{"compound": "Ge dangling bond (backed by two Si and one Ge) with added H near the interface of SiO2 on relaxed Si0.75Ge0.25(001)", "system": "distance from interface 1 into the Si0.75Ge0.25: 0.9 Å", "method": "HSE", "remark": "one site in one model", "net spin moment (charge state 0) [μB]": 0.00}
{"compound": "isolated Rh adatom at the B-type step (triangular microfacet) on Cu(111)", "method": "GGA-PBEsol", "remark": "the same calculation in r2SCAN+rVV10 missed its lab check on barriers; the adatom is metastable, as it's lower once it enters or rearranges the surface", "hopping barrier on the upper terrace [eV]": 0.071, "hopping barrier along the step's foot [eV]": 0.441, "barrier for descending the step by a hop, from its upper edge [eV]": 1.038, "Ehrlich-Schwoebel barrier by a hop (descent saddle less terrace saddle) [eV]": 0.900, "barrier for descending the step by exchange, from its upper edge [eV]": 0.013, "Ehrlich-Schwoebel barrier by exchange (descent saddle less terrace saddle) [eV]": -0.126}
{"compound": "Ir(CH2CHCH2)2* + O* → Ir(CH2CHCH2)(CH2CCH2)* + OH* step on the (111) surface of Ir", "method": "optB88-vdW//rev-vdW-DF2", "remark": "the same calculation in rev-vdW-DF2 missed its lab check; the barrier may be far too high, as the path may not begin at the reactant's lowest pose", "activation barrier from the separately adsorbed reactants [eV]": 1.51}
{"compound": "monoclinic (P21/c) Hf0.5Zr0.5O2 with Ca on 3.12% of the cation sites and compensating vacancies on 1.56% of the O sites", "system": "clamped to the polar phase's (001) plane at +3% biaxial strain, in its own lowest orientation, one quasi-random Zr16Hf15CaO63 cell", "method": "GGA-PBEsol", "remark": "not checked against measurements", "energy relative to the polar Pca21 film [meV per formula unit]": -112.4}
{"compound": "gaseous TeBr", "system": "name: tellurium monobromide", "method": "ωB97M-V//ωB97X-D3(BJ)", "Te 5p share of the extra electron's orbital in the relaxed anion [%]": 92, "Br 4p share of the extra electron's orbital in the relaxed anion [%]": 8, "root-mean-square radius of the extra electron's orbital in the relaxed anion [Å]": 1.8}
{"compound": "atomic F adsorbed on Ru(0001), with a full layer of H in fcc hollows", "system": "coverage 0.99 per nm²", "method": "rev-vdW-DF2", "remark": "at best metastable, as a reacted form is lower in r2SCAN+rVV10", "shortest bond from adsorbate F to surface Ru [Å]": 2.01}
{"compound": "amorphous phosphosilicate with a 1:8 phosphorus-to-silicon atom ratio (represented by Si32P4O74)", "system": "one Xe atom, min.-energy site, 1 cell, d(center–nearest atom) = 3.25 Å in pristine glass, min. contact d(Xe···O) = 3.32 Å", "method": "rev-vdW-DF2 on r²SCAN+rVV10 geometries", "remark": "not checked against measurements; the glass is a bond-switching model", "solution energy (from the free gas, negative if bound) [eV]": -0.28}
{"compound": "gas-phase negative-ion formation process PO + e⁻ → O + P⁻", "method": "PBE0-D3(BJ)//ωB97X-D3(BJ)", "remark": "not checked against measurements", "thermochemical threshold energy at 0 K [eV]": 5.18}
{"compound": "gas-phase reaction GaMe2(OiPr) + NH3 → GaMe(NH2)(OiPr) + CH4", "method": "transition-state theory on ωB97M(2)//PBE0-D3(BJ)", "remark": "not checked against measurements; the barrier from the reactants' complex may be much higher", "log10 of the rate per molecule in s⁻¹ under 100 Pa of the co-reactant (200 °C)": -8.5, "log10 of the rate per molecule in s⁻¹ under 100 Pa of the co-reactant (300 °C)": -6.6, "log10 of the rate per molecule in s⁻¹ under 100 Pa of the co-reactant (400 °C)": -5.3}
{"compound": "C on Se's site in free-standing monolayer 1T-HfSe2", "method": "r²SCAN+rVV10 + SOC", "remark": "a shallow level, mostly set by the cell's size; depends on the cell's size; one charge is never the lowest in HSE06 (negative U); such values missed their lab check", "transition level above valence band (-1/-2) [eV]": 0.48, "transition level below conduction band (-1/-2) [eV]": 0.31, "transition level relative to the vacuum level (-1/-2) [eV]": -5.24}
{"compound": "Co(0001) with a terrace I coverage of 1.2 nm⁻²", "system": "etch step *Co + *I → CoI(g) (the Co is an adatom, and takes I from the terrace), surface unit cell of 0.84 nm²", "method": "r²SCAN+rVV10", "remark": "not checked against measurements; a higher saddle may lie on the way; the open-shell product is less sure", "overall barrier (largest rise from any state to a later one, desorption included) [eV]": 4.16}
{"compound": "uncovered (110) face of molybdenum", "system": "surface Mo atom (bonded to 10 Mo, and to C and O of the adsorbate; 0.1 Å above the adsorbate-free surface's top heavy atom) beside intact adsorbed tBuCOOH, coverage = 0.89/nm2", "method": "r²SCAN on r²SCAN+rVV10 geometries", "Bader charge of Mo (ground state) [e]": 0.29, "Bader charge of Mo (with the core hole, counting its charge) [e]": -0.16}
{"compound": "freestanding Hf0.5Zr0.5O2 membrane with (100) faces and 4 cation layers, derived from the polar oIII polymorph (Pca2_1)", "system": "spontaneous polarization along c, Hf/Zr/Hf/Zr plane sequence, top and bottom surfaces each with 2 H2O added per 26 Å²", "method": "one-shot HSE06 on r²SCAN+rVV10 orbitals and geometries", "remark": "the same calculation in r2SCAN+rVV10 missed its lab check", "surface energy (mean of both faces, relative to the crystal and free H2O at 0 K) [J/m2]": 0.03, "energy change from the bare film (per H2O taken up, negative if favorable) [eV]": -1.100}
{"compound": "TiCl2 adsorbate on the silicon-terminated (111) face of C54-structured TiSi2 already covered by 13.2 additional silicon atoms per square nanometer", "system": "1.36 nm² surface supercell", "method": "rev-vdW-DF2", "remark": "this method missed its lab check on clean surfaces; the search may have missed a lower arrangement of the layer", "formation energy (against Ti(s), HCl(g) and H2(g)) [eV]": -3.82}
{"compound": "elementary step SiICH3* + * → SiCH3* + I* on tetragonal MoSi2(112) with Si termination", "method": "harmonic transition-state theory on RPBE//rev-vdW-DF2", "remark": "the saddle is mainly another motion than the bond's breaking", "log10 of the forward rate constant in s⁻¹ (200 °C)": 11.1, "log10 of the forward rate constant in s⁻¹ (300 °C)": 11.3, "log10 of the forward rate constant in s⁻¹ (400 °C)": 11.5}
{"compound": "a regular Si-Si bond near the interface of SiO2 on Si(001) (model 3)", "system": "1.6 Å into the Si from interface 1, total charge 0, reaction: Si-Si + H2O → Si-OH + H-Si", "method": "RPBE", "remark": "one path at one site in one model; may include a change elsewhere in the stack; not checked against measurements", "forward barrier [eV]": 2.95, "reverse barrier [eV]": 3.08, "reaction energy (final less initial state) [eV]": -0.13}
{"compound": "c-Si", "system": "V_Si-Li_i pair, N↑ − N↓ equivalent to 3 μB at q = 0 and 2 μB at q = -1", "method": "r²SCAN", "remark": "the spin is unsure; such energies were too low in their lab check", "vertical emission energy if radiative (electron capture at charge 0) [eV]": 0.20, "vertical photoionization energy (electron release from charge -1) [eV]": 0.41, "vertical emission energy if radiative (hole capture at charge -1) [eV]": 0.36, "vertical photoionization energy (hole release from charge 0) [eV]": 0.58}
{"compound": "the gas-phase dissociative ionization e⁻ + (CF3)2CHOH → (CF3)2COH + H⁺ + 2 e⁻", "system": "parent molecule: hexafluoroisopropanol", "method": "CCSD(T)//ωB97X-D3(BJ)", "thermochemical threshold energy at 0 K [eV]": 17.73}
{"compound": "gas-phase reaction WCl(OiPr)5 → W(OiPr)5 + Cl", "method": "PBE0-D3(BJ)", "W-Cl distance to the leaving ligand in the reactant [Å]": 2.466, "total Wiberg-Mayer bond order to the leaving ligand": 0.57, "relaxed force constant of the bond that breaks [N/m]": 104, "Bader charge on the leaving ligand in the reactant [e]": -0.65, "electronic dissociation energy to unrelaxed fragments [kJ/mol]": 456}
{"compound": "layered hexagonal AlN alloyed with Mg and Ti (8.33% and 8.33% of the cation sublattice, respectively), flat layers imposed", "system": "εxx = εyy = -3% referred to the wurtzite phase's (0001) plane, one SQS realization, Al40Mg4Ti4N48", "method": "r²SCAN", "remark": "not checked against measurements", "lattice constant a [Å]": 3.056, "lattice constant c [Å]": 4.618}
{"compound": "the gas-phase dissociative electron attachment e⁻ + ZrCpMe2 → ZrMe2⁻ + Cp", "method": "PBE0-D3(BJ)//ωB97X-D3(BJ)", "remark": "not checked against measurements", "thermochemical threshold energy at 0 K [eV]": 3.88}
{"compound": "gas-phase reaction AlMe2(O2CH) → AlMe2 + O2CH", "method": "a collision-limit estimate on ωB97M-V//PBE0-D3(BJ)", "remark": "not checked against measurements", "log10 of an upper bound on the high-pressure rate constant in s⁻¹ (200 °C)": -46.1, "log10 of an upper bound on the high-pressure rate constant in s⁻¹ (300 °C)": -34.6, "log10 of an upper bound on the high-pressure rate constant in s⁻¹ (400 °C)": -26.6}
{"compound": "one HF molecule on free-standing graphene with a divacancy whose 4 rim atoms are replaced by O", "method": "RPBE-D3(0) on r²SCAN+rVV10 geometries", "remark": "r2SCAN+rVV10 missed its lab check on the few such cases measured; partly strain, at r2SCAN+rVV10's lattice constant", "energy relative to the free gas (at the transition state for passing through) [eV]": 3.30, "barrier to pass through the sheet from its physisorption well [eV]": 3.58}
{"compound": "orthorhombic Si2N2O", "space_group": "Cmc2_1", "system": "V_Si defect, charge +1, spin 1/2, about C1 symmetry, nucleus: Si with 1 O at 1.64 Å and 3 N at 1.70 to 1.72 Å, 1.64 Å from the atom with the most spin", "method": "r²SCAN on HSE06 geometries", "remark": "the state is in doubt; the isotropic part lacks core polarization", "isotropic ²⁹Si hyperfine coupling a [MHz]": 40.6, "axial ²⁹Si hyperfine coupling b (A∥ = a + 2b) [MHz]": -0.85}